| Formula | Symmetry | Method | Remark | Enthalpy of mixing ΔH_mix from the Fm-3m end members Rb2O and Cs2O [meV/atom] |
|---|---|---|---|---|
| ordered Cs1.5Rb0.5O | Pn-3m | MACE-MPA-0 (machine-learned potential) | doubtful: the cell and its end members may not have kept one structure | 15.67 |